When the aqueous oxidation of the Si-Si bond of Si(GeH3)(SiH3)(OH)-SiH3 (a cluster model of SiGe) by HO2⁻ (3 further explicit waters, etchant at 1 mol/L, multistep oxidation) is calculated with PBE0-D3(BJ)/SMD//B3LYP-D4 (remark: this method missed its lab check; the change with temperature is unreliable), the log10 of the per-bond transition state theory rate in s⁻¹ at 80 °C in 1 M etchant is 6.3.

When the aqueous Si(OH)₂F-F + OH⁻ reaction (Si-F bond broken) (3 further explicit waters, etchant at 1 mol/L, an alternative to the lowest path found, associative path) is calculated with r2SCAN-D4/SMD//B3LYP-D4 (remark: this method missed its lab check), the Gibbs free energy barrier at 25 °C (largest rise from the reactants or any preceding minimum) is 52.1 kJ mol⁻¹.

We ran transition-state theory on optB88-vdW//r2SCAN+rVV10 (no better than guessing on published processes) on the initial uptake of (ethylcyclopentadienyl)(pyrrolyl)ruthenium after the inhibitor acetic acid (100 Pa; a layer with a one-molecule gap in each cell wherever it stays, which leaves SiOCH with none) on bare Ru(0001) versus methylated amorphous SiO2 (a model of SiOCH), with 2.8 Si-CH3 and 1.4 OH per nm² (precursor at 10 Pa) (remark: r2SCAN+rVV10 missed its lab check on sticking probabilities; first steps on ideal surfaces, not a film's selectivity; one patch of a glass that a learned potential made; the slab may have a lower form; this approach missed its lab check on selectivity; uptake on Ru(0001) is rough) and found that its log10 of the uptake selectivity for Ru(0001) over SiOCH (ratio of rates) at 150 °C is -8.0, its log10 of the uptake selectivity for Ru(0001) over SiOCH (ratio of rates) at 250 °C is -7.4 and its log10 of the uptake selectivity for Ru(0001) over SiOCH (ratio of rates) at 350 °C is -6.9.

When an O atom (bonded to 1 In, 1 Ga and 1 Zn; 3.85 Å from the defect) at an O vacancy holding one H (charge -1; as H on metal; the missing O was bonded to 1 In and 2 Ga; nearest metals Ga at 1.7 Å, Ga at 1.8 Å, In at 2.5 Å, Ga at 3.4 Å and Zn at 3.4 Å) in a-InGaZnO₄ (cooling rate 270 K/ps) is calculated with r²SCAN (remark: not checked against measurements; a learned potential made the glass; metals trap two of the electrons, and in HSE06 such forms are almost never as stable as charge +1; includes a lasting rearrangement of the glass; without the cell's charged background, about 0.2 eV higher per unit of positive charge; with the core hole its sign may differ), the initial-state O 1s core-level shift (CLS) from the mean O binding energy in the defect-free film is -0.41 eV and the initial-state oxygen 1s core-electron binding energy minus that of the same atom without the defect is -0.28 eV.

We ran transition-state theory on r2SCAN+rVV10 on the reaction [C5H6O2]H* + MoO2Cl2 → [C5H6O2]MoOCl2(OH)* at a full inhibitor layer of acetylacetone (enol) (bound by Hacac → C5H7O2* + ½ H2; 2.4 per nm²) on bare (111) face of platinum (1.67 nm² cell, gas at 10 Pa) (remark: not checked against measurements; the product can fall back, so it assumes a further step that takes 1 s; with estimated vibrations) and found that its log₁₀ of the net reaction rate per surface site (s⁻¹) at 250 °C, side reactions ignored is -4.3, its log₁₀ of the net reaction rate per surface site (s⁻¹) at 400 °C, side reactions ignored is -6.2 and its log₁₀ of the net reaction rate per surface site (s⁻¹) at 550 °C, side reactions ignored is -7.4.

When one HCl molecule in organosilicate glass (SiCOH) with one methyl group to each Si (modelled as Si22C22O33H66) (at one cell's bottleneck, centred 1.66 Å from the nearest atom of the undisturbed glass, closest contact H to H 1.85 Å) is calculated with r2SCAN on r2SCAN+rVV10 geometries (remark: not checked against measurements; the glass is a bond-switching model; a lower path may be missing), the permeation energy barrier ΔE_perm (top of the easiest pathway through the glass, with the free gas as zero) is 0.30 eV and the energy barrier for diffusion along the easiest path through the glass (highest point minus lowest-energy site) is 0.55 eV.

We ran r²SCAN on P on In's site next to Si on In's site in zinc-blende InP (F-43m) (charge +1, Cs symmetry, local vibrational mode: the 3rd highest of 10 found about its light atoms) (remark: the defect has a further local mode, which wasn't calculated; further local modes may be missing) and found that its harmonic frequency ω is 394 cm⁻¹, its harmonic wavenumber for a supercell of 64 lattice sites with single-k-point sampling is 396 cm⁻¹ and its harmonic frequency with the defect's ²⁸Si replaced by ³⁰Si is 386 cm⁻¹.

We ran r2SCAN+rVV10 on an unsupported (-111) nanosheet comprising 6 cationic layers of m-Hf₀.₅Zr₀.₅O₂ (P21/c) (Hf and Zr in alternate planes, bare, doped with 1 La for Hf and 1 interstitial H per 44 Å² cell, dopants in the outermost cation layer) (remark: not checked against measurements; the k-mesh can miss a band edge) and found that its ionization energy of the surface near the dopants is 5.54 eV, its ionization energy at the surface far from the dopants is 6.84 eV, its dopant-side electron affinity is 1.61 eV, its E_vac − E_CBM at the far surface is 2.91 eV and its calculated band gap E_g (counting any surface states) is 3.93 eV.

When gaseous SiF(NCO) (name: fluoro(isocyanato)silicon) is calculated with ωB97M-V without VV10//ωB97X-D3(BJ) (remark: not checked against measurements), the isotropic static electronic polarizability is 7.57 Å^3.

We ran RPBE//rev-vdW-DF2 on Ti(CH₃)Br₃* + H* → TiBr₃* + CH₄* on Al-terminated Al₃Ti(110) (remark: this method puts whole depositions too far uphill; the program warned about an electronic state) and found that its reaction energy with each species adsorbed separately is -0.72 eV.

We ran ωB97X-D3(BJ) on gaseous AlCl2(dmp) (name: dichloro(3-dimethylaminopropyl)aluminium) and found that its Hirshfeld charge on Al is 0.40 e, its Hirshfeld charge q(Cl) per atom is -0.27 e and its Hirshfeld charge on the 3-dimethylaminopropyl ligand is 0.13 e.

We ran RPBE ΔSCF on r2SCAN+rVV10 geometries on an O atom (bonded to Ru) of intact adsorbed RuO4 on TiN(111) with a mixed O/OH termination (O:OH = 2:1) filling all sites of the next N layer (coverage 1.08 per nm²) (remark: its lab check passed, but had no case like this; an idealized termination; partly dissociated, with a bond stretched by over 18%; a bond of the surface opens; a charge-transfer final state, so the main line may lie higher) and found that its binding energy E_b of the oxygen 1s level with respect to the Fermi energy after calibration to one experimental line is 530.24 eV.

When a Hf atom (in C10H10ClHf; bonded to Cl and 10 C, and to O of the surface) of the adsorbed product of the step O-H* + HfCp2Cl2 → O-Hf(C5H5)2Cl* + HCl on low-cristobalite SiO₂ (101) facet terminated by single silanols at 4.9/nm² (coverage 0.61 per nm²) is calculated with r2SCAN on r2SCAN+rVV10 geometries (remark: the product may have lower forms), the Q_Bader of Hf (ground state) is 2.27 e, the Bader charge of Hf with the core hole (hole charge included) is 2.20 e and the change in adsorbate Bader electron population from the ground state to the core-hole state (overestimates electron transfer) is 0.20.

When the aqueous cleavage of the Si-O bond of Si(OH)2(O⁻)-OSiH3 (a cluster model of SiO2 in an alkali) by OH⁻ (3 further explicit waters, etchant at 1 mol/L, associative path) is calculated with LC-ωPBE-D3(BJ)/SMD//B3LYP-D4 (remark: this method missed its lab check; the change with temperature is unreliable; continuum solvation is poor at so high a charge), the log10 of the per-bond transition state theory rate in s⁻¹ at 80 °C in 1 M etchant is 2.2.

We ran r2SCAN+rVV10//rev-vdW-DF2 on the transfer of one (CH₃)₃CN ligand from adsorbed Mo((CH₃)₃CN)2 to the Mo(110) surface (leaving adsorbed Mo((CH₃)₃CN)) (remark: this method puts whole depositions too far uphill; a ligand is bound by another atom than usual; a bond is so stretched that an adsorbate may be little more than its pieces) and found that its reaction energy with each species adsorbed separately is -0.29 eV.

When atomic N coadsorbed with 9.9 preadsorbed O atoms per nm² on Rh(111) (1.01 nm² cell) is calculated with optB88-vdW//rev-vdW-DF2 (remark: the same calculation in rev-vdW-DF2 missed its lab check on clean surfaces; the layer rearranges into a higher form than its reference, and a lower one may exist; the search may have missed a lower arrangement of the layer), the formation energy relative to NH₃(g) and H₂(g) is 1.99 eV and the change in E_ads with respect to the pristine surface (positive = less strongly bound) is 1.62 eV.